Simulation summary

1. ScNbAs (P4/nmm): r2SCAN calculated E_gap 0.00 eV
2. Li2LuBiTe4 (P2/m): PBEsol static εr 37.4